Ti3SnS8 [P-3m1], sheet, 1 layer by r²SCAN+rVV10 -> cleavage energy Ecl 0.31 J/m2
BiSbSe2Te [P2/m, no. 10], isolated sheet, 2-layer by SevenNet-0+D3(BJ) (machine-learned potential) -> cleavage energy Ecl 0.47 J/m2
MoSeTe [P-3m1, no. 164], isolated sheet, 3-layer by PBE+D3(BJ) -> cleavage energy Ecl 0.60 J/m2
BiSbSeTe2 [Pm, no. 6], isolated sheet, thickness 1 layer by PET-MAD-S 1.6+D3(BJ) (machine-learned potential) -> cleavage energy Ecl 0.34 J/m2
ordered InSe0.75S0.25 [Pm, no. 6], isolated sheet, thickness 1 layer by MACE-MPA-0+D3(BJ) (machine-learned potential) -> cleavage energy Ecl 0.29 J/m2
ordered Sn0.5Ge0.5Se [P21/m, no. 11], isolated sheet, thickness 1 layer by rev-vdW-DF2 -> cleavage energy Ecl 0.49 J/m2
ordered HfS0.75Se1.25 [Cm, no. 8], isolated sheet, 2-layer by PBE+D3(BJ) -> cleavage energy Ecl 0.45 J/m2
MoSTe [R3m, no. 160], isolated sheet, 4-layer by PET-OMAD-S+D3(BJ) (machine-learned potential) -> cleavage energy Ecl 1.12 J/m2
CdCl2-type cadmium dibromide, isolated sheet, 3-layer by PET-MAD-S 1.6+D3(BJ) (machine-learned potential) -> cleavage energy Ecl 0.25 J/m2
ZrTiSe3Te [Pm], sheet, 1 layer by r²SCAN+D3(BJ) -> cleavage energy Ecl 0.37 J/m2
ordered SnS1.5Se0.5 [Cm, no. 8], isolated sheet, thickness 1 layer by PET-MAD-S 1.6+D3(BJ) (machine-learned potential) -> cleavage energy Ecl 0.29 J/m2
rhombohedral boron nitride, isolated sheet, 2-layer by LDA -> cleavage energy Ecl 0.34 J/m2
WMoS3Se [Cm], sheet, 3 layers by r²SCAN+D3(BJ) -> cleavage energy Ecl 0.48 J/m2
ordered GaSe0.5S0.5 [R3m, no. 160], isolated sheet, 2-layer by PBE+D3(BJ) -> cleavage energy Ecl 0.30 J/m2
1T-titanium(IV) selenide, isolated sheet, 3-layer by PBE+D3(BJ) -> cleavage energy Ecl 0.61 J/m2
Hf3SSe5 [Cm], sheet, 2 layers by PET-OMAD-S+D3(BJ) (machine-learned potential) -> cleavage energy Ecl 0.74 J/m2
SnSSe [P2/m, no. 10], isolated sheet, 2-layer by MACE-MPA-0+D3(BJ) (machine-learned potential) -> cleavage energy Ecl 0.36 J/m2
LiNH2O3 [P21/c, no. 14], isolated sheet, thickness 1 layer by rev-vdW-DF2 -> cleavage energy Ecl 0.60 J/m2
Hf2ZrSe6 [C2/m], sheet, 2 layers by PBE+D3(BJ) -> cleavage energy Ecl 0.45 J/m2
CoFeTe2 [P-4m2, no. 115], isolated sheet, 3-layer by LDA (remark: doubtful) -> cleavage energy Ecl 0.51 J/m2
ZnSn5O6 [Pmm2, no. 25], isolated sheet, thickness 1 layer by SevenNet-0+D3(BJ) (machine-learned potential) -> cleavage energy Ecl 0.40 J/m2
NbSe2 [P63/mmc], sheet, 3 layers by PBE+D3(BJ) -> cleavage energy Ecl 0.59 J/m2
InSbSe3 [R3m, no. 160], isolated sheet, 2-layer by vdW-DF-cx -> cleavage energy Ecl 0.36 J/m2
ordered W0.5Mo0.5Te2 [Pmn21, no. 31], isolated sheet, thickness 1 layer by r²SCAN+D3(BJ) -> cleavage energy Ecl 0.41 J/m2